DFT results

According to RPBE, cadmium chromium selenide spinel has an electronic permittivity of 12.1. When it is measured, the electronic permittivity is 9 (spinel, 79 K).